At the r2SCAN on r2SCAN+rVV10 geometries level, an O atom (in C4H10AlO4; bonded to C and Al; accepting 2 H bonds from O) of the adsorbed product of the step O-AlMe(OiPr)* + O3 → O-AlMe(OCMe2-OOOH)* (earlier: AlMe2(OiPr) monomer binds at O-H and loses Me as CH4) on hydroxylated (0001) surface of α-Al2O3 with a bridging OH density of 15.3 nm⁻² (θ = 0.73 nm⁻²) (remark: the product may have lower forms) shows a Bader charge of O (ground state) of -1.38 e, a Bader charge of O (with the core hole, counting its charge) of -0.80 e and an adsorbate's gain of Bader electrons with the core hole (which overstates the charge transfer) of 0.12.
At the HSE06 ΔSCF on r2SCAN+rVV10 geometries level, a surface Hf atom (bonded to 4 O and 2 F, and to O of the adsorbate; 1.0 Å below the adsorbate-free surface's top heavy atom) beside intact adsorbed iPrOH on fluorinated monoclinic HfO2(001), with 7.6 bridging F per nm² (coverage 0.95 per nm²) (remark: its lab check passed, but had no case like this; one of several forms of this termination; the surface is metastable, as it has a lower form; less sure for a transition metal in a compound) shows a core-level Hf 4f7/2 binding-energy shift (relative to the substrate's own line) of 0.14 eV.